First-principles data

NiCo₄Si₁₀ in #12, neutral native Ni interstitial, 45-atom cell, chemical potentials of the pure elements by r²SCAN (remark: doubtful: it includes the strain energy of another functional's geometry) → energy of formation 0.05 eV